Mg₄HfSiO₈ in C2/m, No. 12, uniaxial strain ∥ [010]: -1% | PBE | longest distance from O to its first shell of neighbours: 2.139 Å | mean transverse strain: 0.282 %